orthorhombic PtSi [Pnma] / r2SCAN+rVV10+SOC / N(E) within ~0.4 eV of E_F: 0.239 states/eV per atom
Bi1 Lu1 O3 [No. 62] / HISS+SOC / computed minimum vertical band gap: 4.071 eV / orientationally averaged effective hole mass (harmonic average): 1.587 m0